{"formula": "Li2CdSb", "sg": "Fm-3m", "xc": "MS-PBEl", "mean density of states in a window of roughly ±0.2 eV centred on EF [states/eV per atom]": 0.268}